[RPBE//rev-vdW-DF2] dissociation of adsorbed Al(CH3)2ClF into Al(CH3)2F* and Cl* on Al-terminated Al3Ti(110): activation energy from the adsorbed reactant = 0.64 eV